Computed values

1. Ga2TeSe (#186), neutral point defect V(Se), 32-atom supercell, elemental reference states: PET-OMat-S+D3(BJ) (machine-learned potential) E_f 2.99 eV
2. Ag2BaS2 (#164), point defect K(Ba), doped with 16.7% potassium: DFT-PBE computed largest spacing between adjacent energy levels near the Fermi level 0.942 eV, computed energy separation between the highest filled and lowest empty states 0.000 eV
3. In6PAs5 (#1), neutral point defect P(As) (site 1 of 5), 24 atoms per supercell: hybrid DFT (HSE06) computed largest spacing between adjacent energy levels near the Fermi level 0.609 eV, computed energy separation between the highest filled and lowest empty states 0.609 eV
4. indium (In) (#229), point defect Cd(In), substitution level 1/32: DFT (r2SCAN) length of lattice vector a 3.758 Å, average distance from the impurity site to the 8 nearest atoms 3.204 Å, ΔV_atom/V_atom -0.351 %
5. InGa3Al2N6 (Cm), Ge substituting for Ga (site 3 of 3), 11.1% Ge: RPBE computed largest spacing between adjacent energy levels near the Fermi level 1.678 eV, computed energy separation between the highest filled and lowest empty states 0.000 eV
6. ZrHfS4 (#12): r2SCAN+D3(BJ) mean layer spacing 5.860 Å
7. thorium hexaboride (ThB6) (#221), (311) slab, 4.9 Å thick film: r2SCAN+D4 E_vac − EF 4.26 eV; vs observed: ThB6 (Pm-3m): work function = 2.91 eV (298 K)
8. Al4CuRu (#129): r2SCAN+SOC (remark: doubtful: it includes the strain energy of another functional's geometry) ΔEf -0.28 eV per atom
9. SnZnAsSb (#160): PW91 computed band-gap energy 0.00 eV
10. body-centered cubic gold: WC D(E) averaged from about 0.4 eV below to about 0.4 eV above EF 0.314 states/eV per atom
11. ZrHfCO (#160): DFT-PBEsol wavenumber of the lowest-lying optical phonon at the Brillouin zone centre (negative if imaginary) 160.1 cm⁻¹
12. GaInP2 (#160), point defect Cd(In) (site 1 of 2), substitution level 1/8: DFT-PBEsol substitutional energy 0.83 eV